Calculations on V2MoMn (space group F-43m) with HSE06 yield an elastic modulus C44 of 57.42 GPa, a Voigt-Reuss-Hill Poisson ratio ν_VRH of 0.345, a longitudinal acoustic velocity (polycrystalline average) of 6.730 km/s, a transverse sound velocity v_t of the polycrystalline aggregate of 3.276 km/s and a Θ_D (elastic) of 468.7 K.
Calculations on ordered Mg₀.₇₅Zn₀.₂₅Ge₂ (space group R3̄m, No. 166) with MACE-MPA-0 (machine-learned potential) yield an elastic modulus C44 of 13.12 GPa, a Voigt-Reuss-Hill Poisson ratio ν_VRH of 0.363, a longitudinal acoustic velocity (polycrystalline average) of 3.952 km/s, a transverse sound velocity v_t of the polycrystalline aggregate of 1.831 km/s and a Θ_D (elastic) of 222.8 K.
With SevenNet-0 (machine-learned potential), we obtain for GaK₂H₅ (space group P4/mmm, No. 123) an elastic modulus C44 of 13.71 GPa, a Voigt-Reuss-Hill Poisson ratio ν_VRH of 0.231, a longitudinal acoustic velocity (polycrystalline average) of 4.217 km/s, a transverse sound velocity v_t of the polycrystalline aggregate of 2.495 km/s and a Θ_D (elastic) of 328.4 K.
Calculations on HgLaMg₂P₃ (space group P6₃/mmc, No. 194) with PBEsol yield an elastic modulus C44 of 20.45 GPa, a Voigt-Reuss-Hill Poisson ratio ν_VRH of 0.299, a longitudinal acoustic velocity (polycrystalline average) of 4.622 km/s, a transverse sound velocity v_t of the polycrystalline aggregate of 2.476 km/s and a Θ_D (elastic) of 287.4 K.
Calculations on Al₆NP₂As₃ (space group P3m1, No. 156) with PET-OMat-S (machine-learned potential) yield an elastic modulus C44 of 32.88 GPa, a Voigt-Reuss-Hill Poisson ratio ν_VRH of 0.378, an empirically estimated Vickers hardness of 3.152 GPa, a longitudinal acoustic velocity (polycrystalline average) of 5.819 km/s, a transverse sound velocity v_t of the polycrystalline aggregate of 2.575 km/s and a Θ_D (elastic) of 317.0 K.
With PET-OMAD-S (machine-learned potential), we obtain for Al₂IrV (space group P4/mmm, No. 123) an elastic modulus C44 of 102.7 GPa, a Voigt-Reuss-Hill Poisson ratio ν_VRH of 0.413, a longitudinal acoustic velocity (polycrystalline average) of 4.959 km/s, a transverse sound velocity v_t of the polycrystalline aggregate of 1.911 km/s and a Θ_D (elastic) of 268.5 K.
With PET-OMAD-S+D3(BJ) (machine-learned potential), we obtain for ordered Mg₀.₂₅Cd₀.₂₅Zn₀.₅S (space group I4̄2m, No. 121) an elastic modulus C44 of 30.96 GPa, a Voigt-Reuss-Hill Poisson ratio ν_VRH of 0.355, a longitudinal acoustic velocity (polycrystalline average) of 5.050 km/s, a transverse sound velocity v_t of the polycrystalline aggregate of 2.392 km/s and a Θ_D (elastic) of 291.9 K.
Calculations on ordered Hf₀.₅Ti₀.₅As₀.₅P₀.₅ (space group P6̄m2, No. 187) with MACE-MPA-0 (machine-learned potential) yield an elastic modulus C44 of 122.3 GPa, a Voigt-Reuss-Hill Poisson ratio ν_VRH of 0.230, a longitudinal acoustic velocity (polycrystalline average) of 5.616 km/s, a transverse sound velocity v_t of the polycrystalline aggregate of 3.324 km/s and a Θ_D (elastic) of 420.6 K.
Calculations on Au₃YP (space group I4mm, No. 107) with PET-OMAD-S (machine-learned potential) yield an elastic modulus C44 of 26.10 GPa, a Voigt-Reuss-Hill Poisson ratio ν_VRH of 0.399, a longitudinal acoustic velocity (polycrystalline average) of 3.524 km/s, a transverse sound velocity v_t of the polycrystalline aggregate of 1.442 km/s and a Θ_D (elastic) of 182.4 K.
With EAM (force field), we obtain for AlAu₂Pt (space group I4̄m2, No. 119) (remark: doubtful: the cell is unstable against strain in DFT) an elastic modulus C44 of 44.60 GPa, a Voigt-Reuss-Hill Poisson ratio ν_VRH of 0.406, a longitudinal acoustic velocity (polycrystalline average) of 3.666 km/s, a transverse sound velocity v_t of the polycrystalline aggregate of 1.461 km/s and a Θ_D (elastic) of 195.3 K.
Calculations on AuRhHf₂ (space group P4/mmm, No. 123) with PET-OMAD-S (machine-learned potential) (remark: doubtful: it relaxed to a cell whose proportions differ from the given one's by over 8%) yield an elastic modulus C44 of 53.40 GPa, a Voigt-Reuss-Hill Poisson ratio ν_VRH of 0.400, a longitudinal acoustic velocity (polycrystalline average) of 3.570 km/s, a transverse sound velocity v_t of the polycrystalline aggregate of 1.455 km/s and a Θ_D (elastic) of 188.0 K.
Calculations on AgCuHgSiS4 (space group I-4) with PET-OMat-S (machine-learned potential) yield an elastic modulus C44 of 28.98 GPa, a Voigt-Reuss-Hill Poisson ratio ν_VRH of 0.342, a longitudinal acoustic velocity (polycrystalline average) of 4.247 km/s, a transverse sound velocity v_t of the polycrystalline aggregate of 2.079 km/s and a Θ_D (elastic) of 251.2 K.
Calculations on Ni₇Rh (space group Fm3̄m, No. 225) with PBEsol yield an elastic modulus C44 of 150.5 GPa, a maximum site-projected spin moment of 0.788 Bohr magnetons, a Voigt-Reuss-Hill Poisson ratio ν_VRH of 0.296, a longitudinal acoustic velocity (polycrystalline average) of 6.217 km/s, a transverse sound velocity v_t of the polycrystalline aggregate of 3.346 km/s and a Θ_D (elastic) of 501.8 K.
Calculations on In₂AuZr (space group P4/mmm, No. 123) with MACE-MPA-0 (machine-learned potential) yield an elastic modulus C44 of 57.58 GPa, a Voigt-Reuss-Hill Poisson ratio ν_VRH of 0.302, a longitudinal acoustic velocity (polycrystalline average) of 3.909 km/s, a transverse sound velocity v_t of the polycrystalline aggregate of 2.082 km/s and a Θ_D (elastic) of 250.9 K.
With MACE-MPA-0 (machine-learned potential), we obtain for Co₂RuV (space group P4/mmm, No. 123) an elastic modulus C44 of 168.5 GPa, a Voigt-Reuss-Hill Poisson ratio ν_VRH of 0.286, a longitudinal acoustic velocity (polycrystalline average) of 6.595 km/s, a transverse sound velocity v_t of the polycrystalline aggregate of 3.610 km/s and a Θ_D (elastic) of 524.5 K.
Calculations on Pd₂TaHf₃ (space group P4mm, No. 99) with PET-OMat-S (machine-learned potential) yield an elastic modulus C44 of 66.04 GPa, a Voigt-Reuss-Hill Poisson ratio ν_VRH of 0.355, a longitudinal acoustic velocity (polycrystalline average) of 3.872 km/s, a transverse sound velocity v_t of the polycrystalline aggregate of 1.837 km/s and a Θ_D (elastic) of 230.3 K.
Calculations on Ag₄NaCl₅ (space group I4/mmm, No. 139) with PET-MAD-S 1.6+D3(BJ) (machine-learned potential) yield an elastic modulus C44 of 2.57 GPa, a Voigt-Reuss-Hill Poisson ratio ν_VRH of 0.422, a longitudinal acoustic velocity (polycrystalline average) of 3.300 km/s, a transverse sound velocity v_t of the polycrystalline aggregate of 1.212 km/s and a Θ_D (elastic) of 148.3 K.
With PBEsol, we obtain for Ga₄HgSb₄Te (space group R3m, No. 160) an elastic modulus C44 of 23.35 GPa, a Voigt-Reuss-Hill Poisson ratio ν_VRH of 0.275, a longitudinal acoustic velocity (polycrystalline average) of 3.697 km/s, a transverse sound velocity v_t of the polycrystalline aggregate of 2.061 km/s and a Θ_D (elastic) of 220.8 K.
With PET-OMat-S (machine-learned potential), we obtain for Al₃P₂N (space group I4̄m2, No. 119) an elastic modulus C44 of 71.60 GPa, a Voigt-Reuss-Hill Poisson ratio ν_VRH of 0.261, an empirically estimated Vickers hardness of 9.072 GPa, a longitudinal acoustic velocity (polycrystalline average) of 8.466 km/s, a transverse sound velocity v_t of the polycrystalline aggregate of 4.817 km/s and a Θ_D (elastic) of 622.8 K.
With PET-OMat-S (machine-learned potential), we obtain for Ga₃AuSc₂ (space group P3m1, No. 156) an elastic modulus C44 of 59.57 GPa, a Voigt-Reuss-Hill Poisson ratio ν_VRH of 0.257, a longitudinal acoustic velocity (polycrystalline average) of 4.581 km/s, a transverse sound velocity v_t of the polycrystalline aggregate of 2.619 km/s and a Θ_D (elastic) of 326.6 K.
Calculations on Ga₄CdP₄S (space group R3m, No. 160) with PET-OMAD-S (machine-learned potential) yield an elastic modulus C44 of 33.61 GPa, a Voigt-Reuss-Hill Poisson ratio ν_VRH of 0.277, a longitudinal acoustic velocity (polycrystalline average) of 5.394 km/s, a transverse sound velocity v_t of the polycrystalline aggregate of 2.994 km/s and a Θ_D (elastic) of 360.4 K.
With PBEsol, we obtain for Zn₂Pt₂LaCa (space group P3̄m1, No. 164) an elastic modulus C44 of 25.71 GPa, a Voigt-Reuss-Hill Poisson ratio ν_VRH of 0.383, a longitudinal acoustic velocity (polycrystalline average) of 3.188 km/s, a transverse sound velocity v_t of the polycrystalline aggregate of 1.389 km/s and a Θ_D (elastic) of 170.1 K.
With SevenNet-0 (machine-learned potential), we obtain for Al₂Ga₂P₃N (space group P3m1, No. 156) an elastic modulus C44 of 32.72 GPa, a Voigt-Reuss-Hill Poisson ratio ν_VRH of 0.338, an empirically estimated Vickers hardness of 4.853 GPa, a longitudinal acoustic velocity (polycrystalline average) of 6.241 km/s, a transverse sound velocity v_t of the polycrystalline aggregate of 3.091 km/s and a Θ_D (elastic) of 390.3 K.
Calculations on AgRhTe2 (space group R-3m) with MACE-MPA-0 (machine-learned potential) yield an elastic modulus C44 of 7.26 GPa and a Voigt-Reuss-Hill Poisson ratio ν_VRH of 0.383.